Relaxed structures from a DFT study of these cases:
- atomic F on the Ru(10-11) surface; 1.5 F atoms/nm²
- subsurface interstitial F under the Ru(10-11) surface; 1.5 F atoms/nm²
- inward diffusion of F at the Ru(10-11) surface; 1.5 F atoms/nm²
- outward diffusion of F at the Ru(10-11) surface; 1.5 F atoms/nm²
- the transition state for diffusion of F into the Ru(10-11) surface; 1.5 F atoms/nm²

They can include metastable forms, forms that only their symmetry keeps from distorting, and reference structures, such as a clean host or a free molecule. Many lattices were held, and may come from another functional. Learned potentials proposed many of the starting structures, and made any amorphous part.

A slab (1 F and 60 Ru atoms), relaxed in rev-vdW-DF2 with the first 20 atoms held:
61
Lattice="8.3445 0 0 -2.6488 7.9129 0 0 0 24.1" pbc="T T F"
Ru 7.756 1.501 5.5
Ru 5.557 3.083 5.5
Ru 3.358 4.666 5.5
Ru 1.16 6.248 5.5
Ru -1.039 7.831 5.5
Ru 4.023 0.952 5.843
Ru 1.825 2.535 5.843
Ru -0.374 4.117 5.843
Ru 5.772 5.7 5.843
Ru 3.573 7.283 5.843
Ru 5.997 1.376 7.556
Ru 3.798 2.958 7.556
Ru 1.6 4.541 7.556
Ru -0.599 6.123 7.556
Ru 5.547 7.706 7.556
Ru 2.264 0.827 7.899
Ru 0.066 2.41 7.899
Ru 6.212 3.992 7.899
Ru 4.013 5.575 7.899
Ru 1.814 7.158 7.899
Ru 4.238 1.25 9.617
Ru 2.039 2.833 9.619
Ru -0.161 4.415 9.616
Ru 5.986 5.997 9.617
Ru 3.788 7.58 9.619
Ru 0.507 0.703 9.96
Ru 6.651 2.285 9.961
Ru 4.453 3.868 9.961
Ru 2.254 5.451 9.96
Ru 0.056 7.034 9.961
Ru 2.478 1.126 11.669
Ru 0.282 2.709 11.661
Ru 6.423 4.286 11.667
Ru 4.227 5.875 11.661
Ru 2.028 7.454 11.669
Ru 7.089 0.581 12.019
Ru 4.893 2.159 12.017
Ru 2.697 3.741 12.02
Ru 0.494 5.325 12.01
Ru -1.703 6.908 12.01
Ru 0.263 7.321 13.733
Ru 0.721 0.993 13.758
Ru 6.847 2.578 13.769
Ru 4.668 4.146 13.768
Ru 2.46 5.748 13.758
Ru 5.314 0.439 14.085
Ru 3.127 2.013 14.084
Ru 0.914 3.605 14.074
Ru -1.274 5.187 14.077
Ru 4.876 6.76 14.074
Ru 7.326 0.88 15.726
Ru 2.905 4.062 15.724
Ru 0.737 5.661 15.744
Ru -1.462 7.243 15.743
Ru 5.126 2.486 15.794
Ru 1.347 1.917 16.03
Ru -0.809 3.5 16.032
Ru 5.322 5.092 16.031
Ru 3.139 6.634 16.03
Ru 3.548 0.293 16.123
F 4.439 1.535 17.559

A slab (1 F and 60 Ru atoms), relaxed in rev-vdW-DF2 with the first 20 atoms held:
61
Lattice="8.3445 0 0 -2.6488 7.9129 0 0 0 24.1" pbc="T T F"
Ru 7.756 1.501 5.5
Ru 5.557 3.083 5.5
Ru 3.358 4.666 5.5
Ru 1.16 6.248 5.5
Ru -1.039 7.831 5.5
Ru 4.023 0.952 5.843
Ru 1.825 2.535 5.843
Ru -0.374 4.117 5.843
Ru 5.772 5.7 5.843
Ru 3.573 7.283 5.843
Ru 5.997 1.376 7.556
Ru 3.798 2.958 7.556
Ru 1.6 4.541 7.556
Ru -0.599 6.123 7.556
Ru 5.547 7.706 7.556
Ru 2.264 0.827 7.899
Ru 0.066 2.41 7.899
Ru 6.212 3.992 7.899
Ru 4.013 5.575 7.899
Ru 1.814 7.158 7.899
Ru 4.238 1.249 9.62
Ru 2.039 2.832 9.616
Ru -0.162 4.412 9.619
Ru 5.986 5.997 9.616
Ru 3.788 7.58 9.619
Ru 0.508 0.7 9.96
Ru 6.651 2.284 9.962
Ru 4.45 3.868 9.961
Ru 2.254 5.449 9.963
Ru 0.055 7.031 9.963
Ru 2.478 1.123 11.67
Ru 0.279 2.704 11.667
Ru 6.425 4.287 11.667
Ru 4.226 5.871 11.67
Ru 2.027 7.452 11.669
Ru 7.091 0.575 12.014
Ru 4.892 2.156 12.014
Ru 2.688 3.747 12.004
Ru 0.495 5.324 12.016
Ru -1.696 6.903 12.004
Ru 0.707 0.98 13.755
Ru 6.861 2.573 13.75
Ru 4.654 4.144 13.754
Ru 2.467 5.732 13.76
Ru 0.258 7.322 13.76
Ru 5.321 0.433 14.072
Ru 3.12 2.004 14.088
Ru 0.924 3.618 14.089
Ru -1.258 5.19 14.089
Ru 4.861 6.758 14.087
Ru 7.312 0.894 15.734
Ru 5.125 2.468 15.734
Ru 2.933 4.019 15.74
Ru -1.514 7.221 15.741
Ru 0.72 5.635 15.763
Ru 3.558 0.346 16.045
Ru 1.357 1.893 16.026
Ru -0.84 3.468 16.028
Ru 5.313 5.052 16.025
Ru 3.148 6.647 16.045
F 1.475 6.682 17.556

A slab (1 F and 60 Ru atoms), relaxed in rev-vdW-DF2 with the first 20 atoms held:
61
Lattice="8.3445 0 0 -2.6488 7.9129 0 0 0 24.1" pbc="T T F"
Ru 7.756 1.501 5.5
Ru 5.557 3.083 5.5
Ru 3.358 4.666 5.5
Ru 1.16 6.248 5.5
Ru -1.039 7.831 5.5
Ru 4.023 0.952 5.843
Ru 1.825 2.535 5.843
Ru -0.374 4.117 5.843
Ru 5.772 5.7 5.843
Ru 3.573 7.283 5.843
Ru 5.997 1.376 7.556
Ru 3.798 2.958 7.556
Ru 1.6 4.541 7.556
Ru -0.599 6.123 7.556
Ru 5.547 7.706 7.556
Ru 2.264 0.827 7.899
Ru 0.066 2.41 7.899
Ru 6.212 3.992 7.899
Ru 4.013 5.575 7.899
Ru 1.814 7.158 7.899
Ru 4.235 1.249 9.617
Ru 2.038 2.831 9.616
Ru -0.16 4.413 9.618
Ru 5.985 5.997 9.616
Ru 3.787 7.579 9.616
Ru 0.507 0.704 9.964
Ru 6.65 2.284 9.964
Ru 4.45 3.867 9.961
Ru 2.255 5.447 9.961
Ru 0.055 7.031 9.964
Ru 2.478 1.126 11.674
Ru 0.281 2.708 11.674
Ru 6.426 4.292 11.663
Ru 4.225 5.87 11.665
Ru 2.031 7.456 11.663
Ru 7.094 0.576 12.013
Ru 4.897 2.158 12.008
Ru 2.692 3.74 12.014
Ru 0.492 5.329 12.008
Ru -1.706 6.91 12.013
Ru 0.714 0.992 13.78
Ru 6.859 2.57 13.754
Ru 4.658 4.156 13.751
Ru 2.462 5.736 13.751
Ru 0.26 7.32 13.754
Ru 5.316 0.435 14.075
Ru 3.108 2.015 14.092
Ru 0.924 3.587 14.092
Ru -1.275 5.179 14.075
Ru 4.877 6.776 14.077
Ru 7.296 0.893 15.737
Ru 5.105 2.476 15.737
Ru 2.925 4.063 15.736
Ru 0.727 5.627 15.738
Ru -1.469 7.202 15.736
Ru 3.589 0.3 16.029
Ru -0.855 3.498 16.029
Ru 5.313 5.064 16.025
Ru 3.115 6.646 16.025
Ru 1.398 1.942 16.12
F 1.208 1.69 18.021

A slab (1 F and 60 Ru atoms), relaxed in rev-vdW-DF2 with the first 20 atoms held:
61
Lattice="8.3445 0 0 -2.6488 7.9129 0 0 0 24.1" pbc="T T F"
Ru 7.756 1.501 5.5
Ru 5.557 3.083 5.5
Ru 3.358 4.666 5.5
Ru 1.16 6.248 5.5
Ru -1.039 7.831 5.5
Ru 4.023 0.952 5.843
Ru 1.825 2.535 5.843
Ru -0.374 4.117 5.843
Ru 5.772 5.7 5.843
Ru 3.573 7.283 5.843
Ru 5.997 1.376 7.556
Ru 3.798 2.958 7.556
Ru 1.6 4.541 7.556
Ru -0.599 6.123 7.556
Ru 5.547 7.706 7.556
Ru 2.264 0.827 7.899
Ru 0.066 2.41 7.899
Ru 6.212 3.992 7.899
Ru 4.013 5.575 7.899
Ru 1.814 7.158 7.899
Ru 4.237 1.249 9.621
Ru 2.038 2.831 9.622
Ru -0.152 4.415 9.629
Ru 5.99 6.003 9.622
Ru 3.784 7.587 9.629
Ru 4.446 3.858 9.903
Ru 0.515 0.695 9.978
Ru 6.661 2.273 9.952
Ru 2.241 5.455 9.952
Ru 0.046 7.039 9.978
Ru 6.631 4.253 11.635
Ru 4.129 6.054 11.634
Ru 2.471 1.112 11.712
Ru 0.29 2.713 11.681
Ru 2.032 7.465 11.68
Ru 4.883 2.048 12.019
Ru 2.593 3.696 12.02
Ru -1.709 6.899 12.042
Ru 7.096 0.621 12.071
Ru 0.537 5.343 12.07
F 4.75 4.279 12.415
Ru 0.726 0.995 13.795
Ru 0.265 7.332 13.795
Ru 6.828 2.596 13.87
Ru 2.495 5.715 13.87
Ru 5.325 0.434 14.14
Ru 3.137 2.037 14.14
Ru 0.922 3.604 14.141
Ru -1.265 5.186 14.159
Ru 4.871 6.775 14.159
Ru 4.665 4.158 14.381
Ru 7.341 0.876 15.807
Ru 0.702 5.655 15.808
Ru -1.459 7.245 15.8
Ru 5.156 2.358 15.959
Ru 2.802 4.054 15.959
Ru 3.559 0.296 16.097
Ru 1.352 1.885 16.097
Ru -0.812 3.493 16.154
Ru 3.122 6.667 16.154
Ru 5.433 5.226 16.356

A slab (1 F and 60 Ru atoms), relaxed in rev-vdW-DF2 with the first 20 atoms held:
61
Lattice="8.3445 0 0 -2.6488 7.9129 0 0 0 24.1" pbc="T T F"
Ru 7.756 1.501 5.5
Ru 5.557 3.083 5.5
Ru 3.358 4.666 5.5
Ru 1.16 6.248 5.5
Ru -1.039 7.831 5.5
Ru 4.023 0.952 5.843
Ru 1.825 2.535 5.843
Ru -0.374 4.117 5.843
Ru 5.772 5.7 5.843
Ru 3.573 7.283 5.843
Ru 5.997 1.376 7.556
Ru 3.798 2.958 7.556
Ru 1.6 4.541 7.556
Ru -0.599 6.123 7.556
Ru 5.547 7.706 7.556
Ru 2.264 0.827 7.899
Ru 0.066 2.41 7.899
Ru 6.212 3.992 7.899
Ru 4.013 5.575 7.899
Ru 1.814 7.158 7.899
Ru 4.248 1.252 9.635
Ru 2.044 2.825 9.624
Ru -0.161 4.413 9.629
Ru 5.977 6.001 9.623
Ru 3.786 7.592 9.635
Ru 0.519 0.661 9.935
Ru 4.409 3.866 9.934
Ru 6.65 2.286 9.97
Ru 2.245 5.46 9.974
Ru 0.067 7.028 9.974
Ru 0.438 2.554 11.553
Ru 6.23 4.393 11.552
Ru 2.504 1.127 11.694
Ru 4.22 5.898 11.692
Ru 2.038 7.47 11.697
Ru 0.563 5.419 12.019
Ru 7.087 0.577 12.064
Ru 4.894 2.156 12.064
Ru 2.714 3.751 12.06
Ru -1.703 6.931 12.059
F -0.752 3.593 12.816
Ru 0.689 1.009 13.833
Ru 4.685 4.138 13.832
Ru 2.488 5.729 13.814
Ru 0.245 7.343 13.812
Ru 5.26 0.351 14.132
Ru 6.68 2.325 14.074
Ru 3.113 2.025 14.151
Ru 4.88 6.759 14.151
Ru 1.054 3.646 14.278
Ru -1.273 5.322 14.278
Ru 7.334 0.828 15.915
Ru 5.052 2.469 15.915
Ru 2.939 4.075 15.857
Ru 0.728 5.649 15.878
Ru -1.468 7.245 15.858
Ru 3.555 0.311 16.115
Ru 1.354 1.92 16.125
Ru -0.824 3.493 16.12
Ru 5.338 5.059 16.124
Ru 3.113 6.637 16.117

A slab (1 F and 60 Ru atoms), relaxed in rev-vdW-DF2 with the first 20 atoms held:
61
Lattice="8.3445 0 0 -2.6488 7.9129 0 0 0 24.1" pbc="T T F"
Ru 7.756 1.501 5.5
Ru 5.557 3.083 5.5
Ru 3.358 4.666 5.5
Ru 1.16 6.248 5.5
Ru -1.039 7.831 5.5
Ru 4.023 0.952 5.843
Ru 1.825 2.535 5.843
Ru -0.374 4.117 5.843
Ru 5.772 5.7 5.843
Ru 3.573 7.283 5.843
Ru 5.997 1.376 7.556
Ru 3.798 2.958 7.556
Ru 1.6 4.541 7.556
Ru -0.599 6.123 7.556
Ru 5.547 7.706 7.556
Ru 2.264 0.827 7.899
Ru 0.066 2.41 7.899
Ru 6.212 3.992 7.899
Ru 4.013 5.575 7.899
Ru 1.814 7.158 7.899
Ru 4.221 1.252 9.632
Ru 2.029 2.821 9.636
Ru -0.168 4.402 9.636
Ru 5.993 5.982 9.631
Ru 3.789 7.582 9.631
Ru 0.53 0.638 9.912
Ru 6.581 2.288 9.912
Ru 4.453 3.873 9.963
Ru 2.257 5.454 9.999
Ru 0.061 7.035 9.963
Ru 0.097 2.455 11.51
Ru 2.478 1.145 11.689
Ru 6.446 4.295 11.69
Ru 4.272 5.903 11.69
Ru 2.044 7.507 11.69
Ru 2.955 3.779 12.018
Ru 0.448 5.585 12.018
Ru 7.056 0.528 12.071
Ru 4.919 2.174 12.068
Ru -1.698 6.936 12.068
F 1.038 3.761 12.621
Ru 0.706 1.026 13.831
Ru 6.895 2.578 13.832
Ru 4.736 4.193 13.846
Ru 2.497 5.787 13.844
Ru 0.275 7.405 13.846
Ru 5.336 0.463 14.113
Ru 4.891 6.789 14.113
Ru 3.117 2.09 14.15
Ru -1.206 5.202 14.151
Ru 0.958 3.649 14.623
Ru 7.341 0.924 15.81
Ru 5.143 2.494 15.801
Ru -1.466 7.251 15.801
Ru 3.031 4.112 15.923
Ru 0.739 5.762 15.923
Ru 3.597 0.382 16.116
Ru 5.366 5.114 16.116
Ru 3.156 6.702 16.109
Ru 1.421 1.85 16.212
Ru -0.896 3.516 16.213

A slab (1 F and 60 Ru atoms), relaxed in rev-vdW-DF2 with the first 20 atoms held:
61
Lattice="8.3445 0 0 -2.6488 7.9129 0 0 0 24.1" pbc="T T F"
Ru 7.756 1.501 5.5
Ru 5.557 3.083 5.5
Ru 3.358 4.666 5.5
Ru 1.16 6.248 5.5
Ru -1.039 7.831 5.5
Ru 4.023 0.952 5.843
Ru 1.825 2.535 5.843
Ru -0.374 4.117 5.843
Ru 5.772 5.7 5.843
Ru 3.573 7.283 5.843
Ru 5.997 1.376 7.556
Ru 3.798 2.958 7.556
Ru 1.6 4.541 7.556
Ru -0.599 6.123 7.556
Ru 5.547 7.706 7.556
Ru 2.264 0.827 7.899
Ru 0.066 2.41 7.899
Ru 6.212 3.992 7.899
Ru 4.013 5.575 7.899
Ru 1.814 7.158 7.899
Ru 4.246 1.241 9.629
Ru 2.038 2.816 9.582
Ru -0.175 4.409 9.583
Ru 5.975 6.002 9.63
Ru 3.791 7.585 9.648
Ru 4.453 3.886 9.94
Ru 0.072 7.04 9.94
Ru 0.508 0.717 9.981
Ru 6.665 2.292 9.981
Ru 2.252 5.447 9.993
Ru 2.491 1.076 11.695
Ru 0.288 2.719 11.707
Ru 6.375 4.286 11.695
Ru 4.23 5.888 11.722
Ru 2.042 7.462 11.722
Ru 2.844 3.587 11.865
Ru 0.3 5.418 11.866
Ru 7.113 0.608 12.069
Ru 4.913 2.152 12.061
Ru -1.717 6.924 12.06
F 1.721 4.71 13.067
Ru 0.753 0.999 13.807
Ru 6.854 2.614 13.807
Ru 4.685 4.218 13.83
Ru 0.313 7.365 13.831
Ru 5.333 0.597 14.135
Ru 3.113 2.088 14.14
Ru -1.207 5.197 14.141
Ru 2.697 6.066 14.074
Ru 5.018 6.83 14.135
Ru 0.835 3.479 14.408
Ru 7.339 0.922 15.829
Ru 5.103 2.525 15.834
Ru -1.425 7.225 15.834
Ru 2.975 4.157 15.861
Ru 0.798 5.723 15.862
Ru 3.596 0.372 16.13
Ru 5.357 5.112 16.13
Ru 1.413 1.862 16.156
Ru -0.882 3.513 16.155
Ru 3.226 6.803 16.3

A slab (1 F and 60 Ru atoms), relaxed in rev-vdW-DF2 with the first 20 atoms held:
61
Lattice="8.3445 0 0 -2.6488 7.9129 0 0 0 24.1" pbc="T T F"
Ru 7.756 1.501 5.5
Ru 5.557 3.083 5.5
Ru 3.358 4.666 5.5
Ru 1.16 6.248 5.5
Ru -1.039 7.831 5.5
Ru 4.023 0.952 5.843
Ru 1.825 2.535 5.843
Ru -0.374 4.117 5.843
Ru 5.772 5.7 5.843
Ru 3.573 7.283 5.843
Ru 5.997 1.376 7.556
Ru 3.798 2.958 7.556
Ru 1.6 4.541 7.556
Ru -0.599 6.123 7.556
Ru 5.547 7.706 7.556
Ru 2.264 0.827 7.899
Ru 0.066 2.41 7.899
Ru 6.212 3.992 7.899
Ru 4.013 5.575 7.899
Ru 1.814 7.158 7.899
Ru 4.237 1.249 9.621
Ru 2.045 2.831 9.63
Ru -0.156 4.422 9.621
Ru 5.982 6.005 9.63
Ru 3.785 7.579 9.622
Ru 6.644 2.276 9.904
Ru 0.515 0.691 9.952
Ru 4.438 3.873 9.951
Ru 2.243 5.456 9.978
Ru 0.064 7.026 9.978
Ru 0.48 2.671 11.635
Ru 6.326 4.469 11.634
Ru 2.486 1.131 11.681
Ru 4.229 5.881 11.681
Ru 2.019 7.443 11.713
Ru 7.08 0.465 12.02
Ru 4.789 2.115 12.02
Ru 0.488 5.317 12.042
Ru 2.733 3.759 12.071
Ru -1.701 6.951 12.071
F 6.944 2.693 12.422
Ru 2.462 5.751 13.795
Ru 0.273 7.326 13.796
Ru 0.681 1.014 13.87
Ru 4.691 4.132 13.87
Ru 5.335 0.456 14.14
Ru 3.118 2.022 14.143
Ru 4.873 6.764 14.142
Ru 0.933 3.605 14.159
Ru -1.277 5.195 14.159
Ru 6.862 2.58 14.389
Ru 2.899 4.073 15.809
Ru 0.738 5.664 15.8
Ru -1.456 7.208 15.809
Ru 7.351 0.775 15.959
Ru 4.995 2.469 15.96
Ru 3.548 0.302 16.099
Ru 3.107 6.627 16.098
Ru 1.383 1.911 16.154
Ru 5.32 5.084 16.154
Ru -0.709 3.652 16.36

A slab (1 F and 60 Ru atoms), relaxed in rev-vdW-DF2 with the first 20 atoms held:
61
Lattice="8.3445 0 0 -2.6488 7.9129 0 0 0 24.1" pbc="T T F"
Ru 7.756 1.501 5.5
Ru 5.557 3.083 5.5
Ru 3.358 4.666 5.5
Ru 1.16 6.248 5.5
Ru -1.039 7.831 5.5
Ru 4.023 0.952 5.843
Ru 1.825 2.535 5.843
Ru -0.374 4.117 5.843
Ru 5.772 5.7 5.843
Ru 3.573 7.283 5.843
Ru 5.997 1.376 7.556
Ru 3.798 2.958 7.556
Ru 1.6 4.541 7.556
Ru -0.599 6.123 7.556
Ru 5.547 7.706 7.556
Ru 2.264 0.827 7.899
Ru 0.066 2.41 7.899
Ru 6.212 3.992 7.899
Ru 4.013 5.575 7.899
Ru 1.814 7.158 7.899
Ru 4.213 1.215 9.555
Ru 2.027 2.826 9.632
Ru -0.149 4.421 9.64
Ru 5.988 6.01 9.639
Ru 3.784 7.568 9.631
Ru 6.68 2.295 9.945
Ru 4.452 3.897 9.945
Ru 0.502 0.705 9.992
Ru 2.257 5.448 9.991
Ru 0.054 7.031 9.985
Ru 2.454 1.115 11.702
Ru 4.917 2.195 11.694
Ru 0.266 2.693 11.71
Ru 6.435 4.303 11.7
Ru 4.217 5.856 11.709
Ru 2.026 7.428 11.704
Ru 7.067 0.565 12.049
Ru 2.689 3.718 12.049
Ru 0.492 5.321 12.07
Ru -1.708 6.904 12.07
F 4.662 1.842 13.583
Ru 0.621 0.959 13.827
Ru 4.674 4.223 13.849
Ru 2.46 5.643 13.828
Ru 0.256 7.311 13.843
Ru 6.917 2.608 13.852
Ru -1.273 5.188 14.132
Ru 0.882 3.581 14.173
Ru 4.863 6.721 14.175
Ru 5.419 0.162 14.276
Ru 2.827 2.024 14.272
Ru 0.704 5.634 15.83
Ru -1.477 7.204 15.83
Ru 7.28 0.87 15.883
Ru 5.157 2.528 15.943
Ru 2.909 4.014 15.882
Ru 3.561 0.311 16.139
Ru -0.84 3.476 16.144
Ru 5.309 5.055 16.143
Ru 1.29 1.873 16.162
Ru 3.115 6.565 16.163

A slab (1 F and 60 Ru atoms), relaxed in rev-vdW-DF2 with the first 20 atoms held:
61
Lattice="8.3445 0 0 -2.6488 7.9129 0 0 0 24.1" pbc="T T F"
Ru 7.756 1.501 5.5
Ru 5.557 3.083 5.5
Ru 3.358 4.666 5.5
Ru 1.16 6.248 5.5
Ru -1.039 7.831 5.5
Ru 4.023 0.952 5.843
Ru 1.825 2.535 5.843
Ru -0.374 4.117 5.843
Ru 5.772 5.7 5.843
Ru 3.573 7.283 5.843
Ru 5.997 1.376 7.556
Ru 3.798 2.958 7.556
Ru 1.6 4.541 7.556
Ru -0.599 6.123 7.556
Ru 5.547 7.706 7.556
Ru 2.264 0.827 7.899
Ru 0.066 2.41 7.899
Ru 6.212 3.992 7.899
Ru 4.013 5.575 7.899
Ru 1.814 7.158 7.899
Ru 4.235 1.243 9.606
Ru 2.038 2.827 9.617
Ru -0.155 4.423 9.619
Ru 5.983 5.997 9.624
Ru 3.783 7.573 9.606
Ru 0.481 0.697 9.98
Ru 6.66 2.296 9.955
Ru 4.458 3.848 9.978
Ru 2.26 5.458 9.964
Ru 0.056 7.041 9.964
Ru 2.487 1.126 11.67
Ru 0.289 2.713 11.665
Ru 6.433 4.303 11.661
Ru 4.223 5.875 11.684
Ru 2.004 7.42 11.661
Ru 7.131 0.579 11.98
Ru 4.89 2.205 11.967
Ru 2.688 3.735 12.004
Ru 0.501 5.323 12.036
Ru -1.705 6.91 12.026
F 5.344 0.568 13.511
Ru 0.71 0.993 13.769
Ru 6.887 2.635 13.769
Ru 4.653 4.126 13.759
Ru 2.436 5.713 13.787
Ru 0.235 7.289 13.775
Ru 3.121 2.018 14.057
Ru 0.941 3.598 14.063
Ru -1.267 5.197 14.083
Ru 4.901 6.718 14.084
Ru 5.111 2.409 15.723
Ru 2.909 7.42 15.678
Ru 7.426 1.041 15.758
Ru 2.854 4.039 15.757
Ru 0.744 5.666 15.759
Ru -1.558 7.164 15.769
Ru 3.375 0.404 16.099
Ru 1.401 1.945 16.065
Ru -0.857 3.54 16.056
Ru 5.305 4.989 16.094
Ru 3.355 5.84 17.268

A slab (1 F and 60 Ru atoms), relaxed in rev-vdW-DF2 with the first 20 atoms held:
61
Lattice="8.3445 0 0 -2.6488 7.9129 0 0 0 24.1" pbc="T T F"
Ru 7.756 1.501 5.5
Ru 5.557 3.083 5.5
Ru 3.358 4.666 5.5
Ru 1.16 6.248 5.5
Ru -1.039 7.831 5.5
Ru 4.023 0.952 5.843
Ru 1.825 2.535 5.843
Ru -0.374 4.117 5.843
Ru 5.772 5.7 5.843
Ru 3.573 7.283 5.843
Ru 5.997 1.376 7.556
Ru 3.798 2.958 7.556
Ru 1.6 4.541 7.556
Ru -0.599 6.123 7.556
Ru 5.547 7.706 7.556
Ru 2.264 0.827 7.899
Ru 0.066 2.41 7.899
Ru 6.212 3.992 7.899
Ru 4.013 5.575 7.899
Ru 1.814 7.158 7.899
Ru 4.235 1.246 9.604
Ru 2.036 2.827 9.617
Ru -0.156 4.424 9.616
Ru 5.98 5.996 9.627
Ru 3.785 7.572 9.608
Ru 0.484 0.698 9.98
Ru 6.658 2.296 9.955
Ru 4.454 3.847 9.98
Ru 2.259 5.452 9.959
Ru 0.054 7.042 9.96
Ru 2.48 1.127 11.679
Ru 0.288 2.705 11.669
Ru 6.425 4.301 11.661
Ru 4.219 5.877 11.679
Ru 1.994 7.414 11.651
Ru 7.132 0.583 11.989
Ru 4.88 2.199 11.982
Ru 2.684 3.737 12.009
Ru 0.489 5.317 12.026
Ru -1.707 6.912 12.024
F 5.443 0.453 13.446
Ru 6.884 2.645 13.729
Ru 0.288 7.312 13.735
Ru 0.701 0.992 13.782
Ru 4.658 4.135 13.767
Ru 2.434 5.712 13.757
Ru 3.086 2.035 14.087
Ru 0.949 3.596 14.092
Ru -1.293 5.218 14.079
Ru 4.894 6.741 14.107
Ru 5.139 2.421 15.68
Ru 0.715 5.644 15.718
Ru 7.332 0.927 15.782
Ru 2.917 4.066 15.757
Ru -1.462 7.192 15.823
Ru 3.614 0.309 15.99
Ru -0.856 3.46 16.025
Ru 1.377 1.907 16.071
Ru 5.384 5.01 16.107
Ru 3.038 6.739 16.074
Ru 4.978 7.044 17.482

A slab (1 F and 60 Ru atoms), relaxed in rev-vdW-DF2 with the first 20 atoms held:
61
Lattice="8.3445 0 0 -2.6488 7.9129 0 0 0 24.1" pbc="T T F"
Ru 7.756 1.501 5.5
Ru 5.557 3.083 5.5
Ru 3.358 4.666 5.5
Ru 1.16 6.248 5.5
Ru -1.039 7.831 5.5
Ru 4.023 0.952 5.843
Ru 1.825 2.535 5.843
Ru -0.374 4.117 5.843
Ru 5.772 5.7 5.843
Ru 3.573 7.283 5.843
Ru 5.997 1.376 7.556
Ru 3.798 2.958 7.556
Ru 1.6 4.541 7.556
Ru -0.599 6.123 7.556
Ru 5.547 7.706 7.556
Ru 2.264 0.827 7.899
Ru 0.066 2.41 7.899
Ru 6.212 3.992 7.899
Ru 4.013 5.575 7.899
Ru 1.814 7.158 7.899
Ru 4.239 1.253 9.62
Ru 2.024 2.829 9.628
Ru -0.154 4.423 9.621
Ru 5.988 5.981 9.631
Ru 3.792 7.583 9.618
Ru 0.509 0.697 9.957
Ru 6.658 2.292 9.967
Ru 4.449 3.867 9.959
Ru 2.255 5.457 9.96
Ru 0.061 7.033 9.96
Ru 0.315 2.712 11.643
Ru 6.418 4.32 11.643
Ru 2.485 1.123 11.671
Ru 4.23 5.875 11.665
Ru 2.027 7.46 11.688
Ru 7.124 0.551 11.982
Ru 4.857 2.184 11.99
Ru 2.708 3.744 12.013
Ru 0.488 5.324 12.034
Ru -1.704 6.92 12.021
F 6.545 2.124 13.331
Ru 2.48 5.726 13.739
Ru 0.733 0.983 13.75
Ru 4.618 4.18 13.774
Ru 0.255 7.327 13.771
Ru 3.142 2.02 14.094
Ru 0.917 3.591 14.069
Ru -1.288 5.158 14.072
Ru 4.862 6.803 14.083
Ru 5.303 0.414 14.156
Ru 2.886 4.044 15.75
Ru 7.334 0.831 15.845
Ru 5.059 2.484 15.812
Ru 0.685 5.592 15.792
Ru -1.488 7.16 15.793
Ru -0.916 3.378 15.892
Ru 1.327 1.874 16.023
Ru 3.086 6.614 16.041
Ru 3.553 0.312 16.066
Ru 5.252 5.126 16.101
Ru -1.069 5.218 17.499
